{"formula": "monoclinic Ba4SnSi2Ge9", "sg": "Cm", "xc": "PBEsol", "ΔH_mix relative to Ba4Sn3Ge9 (Cm) and Ba4Si3Ge9 (Cm) [meV/atom]": 6.156}